| formula | symmetry | case | method | defect formation energy [eV] |
|---|---|---|---|---|
| Ca3ZnCu2O6 | #10 | H_i^× defect, supercell size: 24 atoms, reference: pure elements | DFT-PBE | 0.06 |
| LuGa3 | Pm-3m | neutral Ga interstitial, 32-atom cell, Lu-rich | MACE-MPA-0 (machine-learned potential) | 1.51 |
| Zr3Si3N8 | R3 | neutral N vacancy (next to 2 Si), 28-atom cell, from the pure elements | PET-OMat-S (machine-learned potential) | 3.36 |
| ordered Sn0.5Si0.125Ge0.375 | #6 | V_Ge^× defect (site 3 of 3), supercell size: 32 atoms, reference: pure elements | DFT-PBEsol | 1.72 |
| BaSrNb2O6 | #225 | O_i^× defect, supercell size: 30 atoms, reference: pure elements | DFT-PBEsol | -1.80 |
| MnNiTi2O6 | #146 | V_Mn^× defect, supercell size: 40 atoms, reference: pure elements | DFT-PBE | 2.18 |
| LaNiSi | #109 | V_Ni^× defect, supercell size: 30 atoms, reference: pure elements | PET-OMat-S (machine-learned potential) | 1.39 |
| ordered Mg0.5Zn0.5F2 | #65 | Mg_Zn^× defect, supercell size: 24 atoms, reference: pure elements | DFT (LDA) | -3.96 |